Calculated properties

Crystal  Functional  EB [eV]
F on a 3-fold site in a 2.1 nm HfO2 film over a 1.6 nm SiO2 interfacial layer with a +0.25 V dipole layer  DFT-HSE06  0.000